Simulation summary

| Compound | Space group | Method | Formation energy [eV/atom] |
|---|---|---|---|
| Nb2Ni7 | C2/m, no. 12 | r2SCAN | -0.24 |
| CoNiSi4 | R-3m, no. 166 | r2SCAN | -0.42 |
| Ti2TaGe | P4/mmm, no. 123 | r2SCAN | -0.39 |
| Sn3SbTe2 | I4mm, no. 107 | r2SCAN+rVV10 | -0.17 |
| NaMnNpBr6 | P-31c, no. 163 | r2SCAN+U | -1.67 |
| CsLuSe2 | P63/mmc | r2SCAN+rVV10 | -1.97 |
| Ta6RhPt5 | Immm, no. 71 | r2SCAN | -0.67 |
| C7H5N3S2 | P21/c, no. 14 | r2SCAN+rVV10 | 0.08 |
| IrSbS | P21/c, no. 14 | r2SCAN | -0.56 |
| Ag4PdF5 | I4/m | r2SCAN | -1.12 |
| TiFeGe2 | P4/nmm, no. 129 | r2SCAN | -0.35 |
| CuNiInF6 | P-31c, no. 163 | r2SCAN+U | -2.19 |
| VOBrCl | C2, no. 5 | r2SCAN+U+rVV10 | -1.62 |
| RbK2OBr | P4/mmm, no. 123 | r2SCAN+rVV10 | -1.50 |
| (NH4)2MoCl6 | C2/m, no. 12 | r2SCAN+U+rVV10 | -0.83 |
| Ba3Cd2As4 | C2/m, no. 12 | r2SCAN+rVV10 | -1.06 |
| Pd2V3TeS6 | P-62m, no. 189 | r2SCAN | -0.83 |
| MgPt5 | Cmmm, no. 65 | r2SCAN | -0.44 |
| CsRbCO3 | C2/c, no. 15 | r2SCAN | -1.89 |
| K3AgPu2S6 | C2/m | r2SCAN+rVV10 | -1.53 |
| MgZrAu4 | C2/m | r2SCAN | -0.59 |
| Ni2AuSe3 | P-3m1, no. 164 | r2SCAN | -0.24 |
| KLiGeCl4 | P21/m, no. 11 | r2SCAN+rVV10 | -1.65 |
| Ba2CuAg | Amm2, no. 38 | r2SCAN | -0.10 |